Crystal; Symmetry; System; Functional; Density of states N(E) averaged over approximately E_F ± 0.4 eV [states/eV per atom]
Ta4CuTe4Se4; I-4m2; Ru substituting for Ta, 1 in 8; PBEsol; 0.532